Calculated properties

Crystal	System	Method	Remark	Final-state (screening) part of the Zn 2p3/2 shift (relative to the substrate's own line) [eV]
hydroxyl-terminated wurtzite ZnO(0001) with bridging OH at a surface density of 5.6 nm⁻²	surface Zn atom (bonded to 4 O, and to N of the adsorbate; 0.7 Å below the adsorbate-free surface's top heavy atom) beside the adsorbed product of the step O-H* + Sn(NMe2)4 → O-Sn(NMe2)3* + HNMe2, coverage 0.92 per nm²	r2SCAN ΔSCF on r2SCAN+rVV10 geometries	its lab check passed, but had no case like this; the slab has an unscreened polarization field; the product may have lower forms	0.35